DFT results

the SnGeO4 (100) surface [Pmn21, No. 31] (7.7 Å thick film) was studied in MACE-MPA-0 (machine-learned potential), where its surface energy per unit area equals 1.6 J/m^2. Within r2SCAN+rVV10, the CuSe2 (010) surface [Pnnm, No. 58] (12.5 Å thick film) (remark: doubtful: it includes the strain energy of another functional's geometry) is found to have a surface energy per unit area of 0.5 J/m^2. A P_S center (site 1 of 2) in LiHS [Pmc21, No. 26] (site fraction 1/8) was studied in PBE0@PBE (remark: doubtful), where its theoretical width of the largest electronic gap close to EF equals 2.652 eV. Within GGA-PBEsol, Ga2AlLi2As [P3m1, No. 156] is found to have a lattice parameter along the a axis of 4.282 Å, a lattice parameter c of 6.768 Å, a mass per unit volume of 3.943 g cm⁻³, an average nearest-neighbor distance of 2.647 Å and a shortest nearest-neighbor distance of 2.523 Å. A neutral Zn_In center (5-fold site) in In2Zn2CdO6 [R3m, No. 160] (calculated in a cell of 44 atoms) was studied in HSE06+D3(BJ) (remark: doubtful), where its theoretical width of the largest electronic gap close to EF equals 1.324 eV. La2HfTiO7 [Imma] was studied in GGA-PBEsol, where its mass per unit volume equals 7.013 g cm⁻³, its average nearest-neighbor distance equals 2.081 Å, its lattice parameter along the a axis equals 7.439 Å, its lattice parameter b equals 7.450 Å, its lattice parameter c equals 10.53 Å and its average distance from Hf to its 6 nearest neighbors equals 2.075 Å. the AlCuNi (010) surface [Imm2, No. 44] (6.6 Å thick film) was studied in AM05, where its electron work function equals 4.1 eV. Within DFT-LDA, a 2D form of BN [P-6m2, No. 187] (2 ML) (remark: doubtful) is found to have an electron affinity of 1.8 eV. Experiment gives BN (cubic, F-43m) an electron affinity of -0.3 eV.